DFT results

Compound	Symmetry	Case	Theory	Remark	Result	measured
rhombohedral LaAlO3	R-3c	-	HSE06	-	calculated least direct gap 5.37 eV; calculated band gap with spin-orbit coupling 5.31 eV	band gap 5.6 eV (perovskite)
Ca3N2	P-1, #2	-	r2SCAN	-	bulk modulus 70 GPa	-
Mn8Sb16O33	P1, #1	-	r²SCAN+U	-	bulk modulus 46 GPa	-
Co10Pt20BP4	P4/m	-	r2SCAN	-	volume 14.1 Å³/atom	-
La2SrSb5Se4S8(1 0 0)	P1, #1	-	r2SCAN	-	surface energy 0.22 J/m2	-
RuCoTc2	Cmcm, #63	neutral vacancy on the cobalt sublattice (VCo), Co-rich limit	r2SCAN	-	formation energy 2.32 eV	-
Re4CN	P-6m2	-	PBEsol	-	volume 11.3 Å³/atom	-
Ni3Ru2Al6	Immm	(112) surface, no spin	LDA	-	surface energy 2.26 J/m2	-
ScMg2KO4	P2/m, #10	-	r²SCAN+rVV10	-	net magnetic moment 0.00 μB/atom	-
Be2HgSe3	Cc, #9	-	DD-r²SCANH with spin-orbit coupling	-	calculated band gap 2.77 eV	-
Cs2Ru8Ir4Al7Ge3Si2	I4/mmm	-	r²SCAN+rVV10	-	shear modulus 52 GPa; Young's modulus 125 GPa	-
Ga5Cd5Zr16N8(0001)	R3m, #160	-	r2SCAN	-	adsorption energy of CO by r2SCAN -0.34 eV	-
hexagonal Ni2P	-	-	r2SCAN	-	shear modulus 43 GPa; Young's modulus 120 GPa	-
Al18Ir19Si24	I4/mmm, #139	-	r2SCAN	-	shear modulus 57 GPa; Young's modulus 156 GPa	-
Al3Rb6H4F11	P-42m, #111	-	r2SCAN	-	volume 18.0 Å³/atom	-
VB2O4	C2/c, #15	-	HSE06	-	volume 8.0 Å³/atom	-
Ir2LaO6	P-31m, #162	-	r2SCAN	-	volume 13.6 Å³/atom	-
Ir2Bi5O12	C2/m, #12	neutral vacancy on the oxygen sublattice (VO), O-rich limit	r2SCAN	-	formation energy 1.47 eV	-
ZrBe4N4	P2/c, #13	-	r2SCAN	-	formation energy -1.23 eV/atom	-
NiCaO3	Pnma, #62	-	r2SCAN	-	calculated least direct gap 1.79 eV	-
Ta2NF7	C2/m, #12	-	r²SCAN+rVV10	-	hole self-trapping energy 1.28 eV; depth of the self-trapped hole's level 3.00 eV	-
V2AlSe4	P21/m, #11	double counting: fixed, kelvin: 600	r²SCAN+DMFT at 600 K with a fixed double counting	-	magnetic ions' share of the states at the poorer edge of the gap by DMFT, taken as 0 if there is no gap or a wide band sets it 0.00 %	-
Al6F19(1 -1 0)	P1, #1	-	r2SCAN	may be polar	surface energy 0.88 J/m2	-
Cs2PtC4N4	I4/mcm, #140	-	r2SCAN	-	net magnetic moment 0.00 μB/atom	-
Rh17Gd7(1 1 0)	P-43m, #215	-	r2SCAN	-	surface energy 1.89 J/m2	-
CsTeO2F	P21/c, #14	-	r²SCAN+rVV10	-	formation energy -1.88 eV/atom	-
CuN2O6(2 0 5)	P41212, #92	-	r²SCAN+U+rVV10	may be polar	surface energy 0.15 J/m2	-
Au5Ta6C4	P-3m1, #164	-	r2SCAN	-	volume 14.6 Å³/atom	-
Os5Ti3Ge2	R-3m, #166	-	r2SCAN	-	formation energy -0.52 eV/atom	-
Mg4TeSe3	I-42m, #121	zinc incorporated on the magnesium sublattice (ZnMg)	the study of a defect (r²SCAN+rVV10, against HSE06's band edges, with one trapped carrier's self-interaction removed)	-	defect's formation energy in mid-gap, under the growth that favours it 0.33 eV	-
Sc15N17(0 0 1)	P4/nmm, #129	-	r²SCAN+rVV10	-	ionization energy 3.90 eV	-
Al2MoTiSi2	P4/mmm, #123	-	r2SCAN	-	density 4.77 g/cm³; cohesive energy 4.71 eV/atom; states at Fermi level 0.697 per eV per atom	-